Calculated properties

HSE06 on r2SCAN geometries gives a Ga atom (bonded to 5 O; 2.17 Å from the defect) at an O vacancy (charge 0; the missing O was bonded to 2 In and 1 Ga; nearest metals In at 1.7 Å, In at 1.8 Å, Ga at 2.2 Å, Ga at 2.9 Å and In at 3.4 Å) in a-InGaZnO₄ at a low density of 5.24 g/cm³ (remark: such values missed their lab check; a learned potential made the glass) a gallium-71 quadrupolar coupling C_Q of 11.3 MHz.